First-principles data

crystal	symmetry	system	method	remark	isotropic ¹⁷⁷Hf hyperfine coupling a [MHz]	axial ¹⁷⁷Hf hyperfine coupling b (A∥ = a + 2b) [MHz]
hafnium dioxide (HfO2)	Pca2_1	W atom occupying a Hf lattice site, charge 0, spin 1, about C1 symmetry, nucleus: Hf with 7 O at 2.03 to 2.27 Å, 3.39 Å from the atom with the most spin	r²SCAN on HSE06 geometries	hardly checked against measurements for such a metal; the electron may be partly the host's own; the isotropic part lacks core polarization	6.00	0.23